Simulation summary

Within transition-state theory on optB88-vdW//r2SCAN+rVV10 (no better than guessing on published processes), the initial uptake of WF6 after the inhibitor acetic acid (100 Pa; a layer with a one-molecule gap in each cell wherever it stays) on bare TiN(100) versus amorphous Al2O3 with 7.2 OH per nm² (precursor at 10 Pa) (remark: r2SCAN+rVV10 missed its lab check on sticking probabilities; first steps on ideal surfaces, not a film's selectivity; one patch of a glass that a learned potential made; the limits are for a further step that takes 1 s or no time; the slab has a lower form; this approach missed its lab check on selectivity; uptake on TiN(100) is rough) is found to have a lower limit of log10 of the uptake rate on TiN(100) over that on Al2O3 (250 °C) of 6.7 and a upper limit of log10 of the uptake rate on TiN(100) over that on Al2O3 (250 °C) of 15.7.